DFT results

formula; symmetry; theory; remark; excess enthalpy over a mechanical mixture of Fdd2 NaLiH4N2 and Fdd2 AgLiH4N2 [meV/atom]
NaAgLi2H8N4; C2; DFT-PBEsol; doubtful: the cell and its end members may not have kept one structure; 5.056